SrMg3S4 (space group P4/mmm); DFT (r2SCAN); energy of formation: -1.74 eV/atom
rhombohedral Ga2NP (space group R3m, No. 160); r2SCAN+SOC; energy of formation: -0.31 eV/atom
tetragonal Li2In (space group I4/mmm, No. 139); DFT (PBEsol); energy of formation: -0.29 eV/atom
Al5N2As3 (space group Imm2); hybrid DFT (HSE06); energy of formation: -0.70 eV/atom